Computed values

Compound, Space group, Case, Method, Remark, Electron affinity (EA) [eV]
ZrSnSe4, "Imm2, No. 44", "sheet, 2-layer stack", r2SCAN+rVV10, doubtful, 5.35
orthorhombic BaVS3, -, "(1 1 0)-oriented surface, film thickness 5.7 Å", DFT-HSE06, doubtful, 3.65
InGa3Se3S, -, "neutral Ga-on-In antisite in a sheet, 32-atom cell", vdW-DF3-opt1, -, 4.42
Ba5Bi2O2, C2/m, "(010) surface, 8.3 Å film", DFT-HSE06, -, 2.21
MnAs2F12, "P-1, No. 2", "sheet, thickness 1 layer", DFT-r2SCAN, -, 5.21
AcCuTeO6, P312, "(11-20) surface, 5.2 Å film", DFT-r2SCAN, -, 5.50
YPdAs, "P6_3mc, No. 186", "(11-20)-oriented surface, film thickness 4.3 Å", DFT-r2SCAN, -, 3.55
RuInO4, -, "(001) film, ~8 Å thick, indexed on the ordered crystal's axes", DFT-HSE06, not the ground state; doubtful, 5.17
CaMg5Se6, C2/m, "(010) surface, 11.7 Å film", DFT-r2SCAN, -, 3.71
Nb2W2O11, R-3m, "sheet, 1 layer", HSEsol, -, 6.37
BaO3, Aea2, "(010) surface, 14.3 Å film", DFT-HSE06, -, 0.98
GaAl2N2P, P3m1, "(11-20) surface, 6.7 Å film", DFT-PBEsol, -, 4.10
ordered AlAs0.25Sb0.75, "P3m1, No. 156", "(11-20)-oriented surface, film thickness 6.4 Å", DFT-r2SCAN, -, 4.44
NaICl2, "P6_3/mmc, No. 194", "(10-10)-oriented surface, film thickness 7.6 Å", vdW-DF3-opt2, -, 4.67
ordered SnS0.25Se1.75, -, sheet, DFT-r2SCAN, doubtful, 5.22
Bi2O3, "Pbcn, No. 60", "(0 1 0)-oriented surface, film thickness 7.8 Å", DFT-r2SCAN, -, 2.04